Mg5SSe4 (Immm) | MACE-MPA-0 (machine-learned potential) | softest optical mode frequency at q = 0 (negative if unstable) 84.47 cm^-1
RbK2LaBr6 (R3), at the lattice parameters of RbK2LaI6 | MS0 | computed direct gap Eg,dir 4.526 eV
Ba3Y4O9 (R3) | MACE-MPA-0 (machine-learned potential) | mean atomic volume 17.6 Å3/atom
Ti2NbCuAl4 (Pmmm) | SevenNet-0 (machine-learned potential) | bulk modulus B0 121 GPa